Simulation summary

SiGe (F-43m) with Be on 1.56% of the Si sites (3.7×10²⁰ cm⁻³), ordered alloy, periodic array of neutral dopants, at the undoped r2SCAN lattice, no spin-orbit coupling by LAK on r2SCAN geometries (remark: not checked against measurements) => height of the valence-band maximum (VBM) above the Fermi energy 0.256 eV, depth of the Fermi level below the CBM 1.287 eV
ordered Hf$_{0.5}$Zr$_{0.5}$O$_{2}$ [Pc, monoclinic], substitutional Sb on the Hf site (SbHf), spin state with total moment 0 μB for defect charge -3 and 1 μB for defect charge -4, metastable form of the defect at charge -4 by HISS (remark: one charge is never the lowest (negative U); the same atoms are lower as another defect; the host also self-traps holes; such values missed their lab check) => PL FWHM (0 K, hole capture, initial charge -4) 0.55 eV
surface reaction CH$_{3}$CH$_{2}$OH_ads → CH$_{3}$CH$_{2}$O_ads + H_ads on Ru(0001) with 2.9 × 10¹⁴ cm⁻² of preadsorbed CH$_{2}$CHCH$_{2}$, slab area 1.02 × 10⁻¹⁴ cm² per cell by harmonic transition-state theory on r2SCAN+rVV10//rev-vdW-DF2 (remark: the same calculation in rev-vdW-DF2 missed its lab check on clean surfaces' barriers; any barrier to entering the layer is left out) => log10 of the reactive sticking coefficient at 300 °C, neglecting site blocking by the layer -0.7
a-TiO$_{2}$, one N2 molecule, at one cell's bottleneck, in a ring of 5 Ti and 5 O atoms, centred 1.59 Å from the nearest atom of the undisturbed glass, closest contact N to O 2.25 Å by rev-vdW-DF2 on r2SCAN+rVV10 geometries (remark: not checked against measurements; a learned potential made the glass; bonds of the glass change) => permeation energy barrier ΔE$_{perm}$ (top of the easiest pathway through the glass, with the free gas as zero) 3.26 eV, activation energy for diffusion, from the most stable site to the top of the easiest path through the glass 2.79 eV
amorphous Ga$_{2}$O$_{3}$, O atom (bonded to 3 Ga at 1.84 to 1.95 Å), quenched, defect-free, sample ID 6 by LAK on r2SCAN geometries (remark: such values missed their lab check; a learned potential made the glass) => NQCC C_Q for ¹⁷O 4.58 MHz
C on O's site with added H near the interface of amorphous HfO2 on amorphous InGaZnO4, 6.1 Å into the amorphous InGaZnO4 from interface 1 by TASK (remark: one site in one model; shallow levels aren't counted; the passivant doesn't stay bonded at the defect; includes a wider rearrangement of the stack; its depth differs with its charge) => thermodynamically stable charge state for all Fermi levels in the gap of amorphous InGaZnO$_{4}$ 7 e
aqueous-phase oxidation of Ge(SiH$_{3}$)(OH)$_{2}$-SiH$_{3}$ (a cluster representing SiGe) at the Ge-Si bond by the HO$_{2}$⁻ ion, 2 additional explicit water molecules, 1 M etchant, stepwise oxidation by ωB97M-V/SMD//B3LYP-D4 (remark: this method missed its lab check; ωB97M-V's barriers for Ge and SiGe are far above those from measured etch rates) => maximum Gibbs energy rise from the reactants or any on- or off-path minimum to a later transition state at 25 °C 58.9 kJ mol⁻¹, log10 of the pseudo-first-order Eyring rate constant per bond in s⁻¹ at 25 °C and 1 mol/L etchant 2.5, base-10 logarithm of the second-order rate constant per bond in L/(mol·s) from the Eyring equation at 25 °C and infinite dilution 8.0
GaSb (space group F-43m) doped with 5.5×10²⁰ cm⁻³ Si occupying 3.12% of the Sb sublattice, ordered doping with neutral centers, lattice parameters constrained to undoped r2SCAN+rVV10 values, excluding spin-orbit coupling by TASK on r2SCAN geometries (remark: not checked against measurements) => energy of the L-point electron valley measured from the conduction-band edge, without doping 0.225 eV, dopant-induced change in the L-valley offset from the conduction band edge -0.021 eV, position of the conduction band's Δ minimum (k = 0.81 ΓX) with respect to E$_{c}$ before doping 0.684 eV, Δ-valley shift with respect to the CB edge due to doping (valley at 0.81 of Γ→X) -0.031 eV
non-crystalline Ga-Zn oxide of metal composition Ga:Zn = 1:2, O atom (bonded to 1 Ga and 3 Zn; 3.61 Å from the defect) at interstitial H (charge +1; as a hydroxyl; nearest metals Zn at 2.4 Å, Zn at 2.5 Å, Ga at 2.6 Å, Zn at 2.7 Å and Ga at 3.4 Å) by HSE06 on r2SCAN geometries (remark: such values missed their lab check; a learned potential made the glass; includes a lasting rearrangement of the glass; the sign means little, as η is near 1) => NQCC C_Q for ¹⁷O 2.48 MHz
low-cristobalite SiO$_{2}$(101) carrying 4.9 single (Q³) SiOH groups per 100 Å², reaction O-SiH2(NHtBu)* + O → O-SiH(NHtBu)* + OH (hydrogen abstraction by a radical; following O-H* + SiH2(NHtBu)2 → O-SiH2(NHtBu)* + tBuNH2; the grafted Si is bonded to one O of the surface), simulation box cross-sectional area: 1.63 nm2 by r2SCAN+rVV10 => vacuum-aligned highest occupied eigenvalue of the initial slab -6.45 eV, E$_{LUMO}$ − E$_{vac}$ of the slab before reaction -1.18 eV, energy of the slab's highest occupied state with respect to vacuum after reaction and desorption of any gaseous byproduct -4.89 eV, lowest unoccupied eigenvalue of the final-state slab (E$_{vac}$ = 0, any gas-phase product removed) -2.57 eV
a-Al$_{2}$O$_{3}$ (7.2 OH/nm²), C atom (in a molecule with no bond to the surface; bonded to H, 2 C and Ru; C-C 1.42 to 1.43 Å, C-Ru 2.19 Å; one of 2 alike) of intact adsorbed tricarbonyl(1,3-cyclohexadiene)ruthenium, surface coverage 0.90 nm⁻² by r2SCAN ΔSCF on r2SCAN+rVV10 geometries (remark: not checked against measurements; one small patch, and a learned potential made the glass; the surface is metastable, as it has a lower form) => core-level C 1s binding-energy shift (relative to C bonded to H, 2 C and Ru in gaseous Ru(chd)(CO)3, C-C 1.41 to 1.43 Å, C-Ru 2.19 Å) -0.23 eV, initial-state part of the C 1s shift (relative to C bonded to H, 2 C and Ru in gaseous Ru(chd)(CO)3, C-C 1.41 to 1.43 Å, C-Ru 2.19 Å) 0.48 eV, final-state (screening) part of the C 1s shift (relative to C bonded to H, 2 C and Ru in gaseous Ru(chd)(CO)3, C-C 1.41 to 1.43 Å, C-Ru 2.19 Å) -0.71 eV
TaSi2 [P6222], free-standing 0.66 nm thick (0001) film, 3 atomic layers, 300 K, current along [11-20] by DFT-r2SCAN (remark: not checked against measurements) => ballistic conductance normalised to width 6.46 G₀/nm, ballistic conductance per unit cross-sectional area 0.763 ×10¹⁵ S/m², specific ballistic conductance (G/A) divided by its bulk value 2.04, bulk-normalized conductivity (CRTA, same τ as bulk) 1.82
a-InGaZnO (In:Ga:Zn = 5:1:3), O atom (bonded to 2 In and 2 Zn; to 2 In and 1 Zn without the defect; 2.53 Å from the defect) at an O vacancy holding one H (charge -1; as H on metal; the missing O was bonded to 2 In and 2 Zn; nearest metals In at 1.7 Å, In at 2.0 Å, Zn at 2.3 Å, Zn at 2.9 Å and Ga at 3.6 Å) by DFT-r2SCAN (remark: not checked against measurements; a learned potential made the glass; it may ionize in a larger cell; metals trap two of the electrons, and in HSE06 such forms are almost never as stable as charge +1; without the cell's charged background, about 0.2 eV higher per unit of positive charge; with the core hole its sign may differ) => O 1s binding energy shift in the initial-state approximation, relative to the O mean in the pristine film -0.14 eV, defect-induced initial-state shift in the O 1s binding energy of the same atom -0.10 eV
cubic Y$_{2}$O$_{3}$, Si–N defect pair (SiY–NO), charge 0, C1 symmetry, local vibrational mode: the 3rd highest of 4 by DFT-r2SCAN => mode kinetic energy fraction on O at 1.72 Å from the defect Si atom (higher value of 2 such neighbors) 0.33, fractional contribution of the defect's silicon atom to the kinetic energy of the mode 0.31, fraction of the mode's kinetic energy on an O atom 1.72 Å from the defect's Si (smaller fraction of 2 such atoms) 0.10, fraction of the mode's kinetic energy on one O atom 1.73 Å from the defect Si atom 0.04, fractional contribution of the defect's nitrogen atom to the kinetic energy of the mode 0.02, kinetic energy distribution (KED) fraction for one oxygen atom in the vicinity of the defect 0.02
elementary step HF* → F* + H* on the Si-terminated NbSi$_{2}$(10$\bar{1}$2) surface bearing 16.3 pre-adsorbed F per nm², slab area 1.53 × 10⁻¹⁴ cm² per cell by RPBE//rev-vdW-DF2 (remark: the layer has a lower arrangement that the search missed; the barrier may be too high, as the path starts above the reactants' lowest state; the surface itself rearranges; the layer rearranges into a higher form than its reference, and a lower one may exist; may include a further rebuilding of the surface) => transition-state level on the energy profile, with the gas-phase reactant as zero 1.67 eV, ΔE$_{a}$,app (covered − clean), with gas-phase reference states 1.39 eV
Sc/P co-substituted Pca2₁ HfO$_{2}$ (Sc on 6.25% of cation sites, P on 6.25% of cation sites), mechanically free, single Hf$_{28}$Sc$_{2}$P$_{2}$O$_{64}$ SQS, monodomain, long axis as 1, polarization as 3, sign of P taken from the fluorite reference by r2SCAN+rVV10 (remark: not checked against measurements; uncertain, as one strain is very soft) => d$_{33}$ -2.1 pm/V, d$_{31}$ -3.0 pm/V, d$_{32}$ -3.2 pm/V, d$_{15}$ -5.7 pm/V, d$_{24}$ 10.4 pm/V